1. tetragonal Ti₂Co (space group I4/mcm), (100) slab, 8.7 Å thick layer: r2SCAN+rVV10 DOS within ~0.2 eV of E_F 1.054 states/eV per atom